With LDA (VWN), we obtain for trigonal ordered Ga0.5Al0.5P0.5As0.5 (P3m1, no. 156) a hole mass (harmonic mean over directions) of 0.181 m_e.
Calculations on paraelectric lithium niobate with DFT-r2SCAN yield a hole mass (harmonic mean over directions) of 1.791 m_e.
Calculations on tetragonal carbon tetrabromide (CBr4) (I-42m, no. 121) (P = 3 GPa) with rVV10 yield a hole mass (harmonic mean over directions) of 0.960 m_e.
Calculations on triclinic C4H20B4F2N2O6 (P-1, no. 2) (P = 3 GPa) with r2SCAN+D3(BJ) (remark: doubtful) yield a hole mass (harmonic mean over directions) of 5.583 m_e.